Calculated properties

| compound | case | theory | remark | net atomic charge of the reacting Si in the TS from Bader analysis [e] |
|---|---|---|---|---|
| amorphous SiO₂ with a surface OH density of 4.1 nm⁻² | etch step (*O)2SiF2 + H2O(g) + H2O(g) → (*O)SiF2(OH) + *OH + H2O(g) (H2O breaking the Si-O back bond, with a second H2O as the proton's relay; once the site has reacted with 1 HF), fourfold-coordinated Si, initially 1.57/1.58 Å from its F neighbors and 1.60/1.61 Å from its O neighbors, 1.61 Å bond dissociates, 1.45 nm² simulation cell | r2SCAN+rVV10 | one patch of a glass that a learned potential made; one site of one small amorphous model; the surface is metastable, as it has a lower form; charges from the smooth valence density | 3.28 |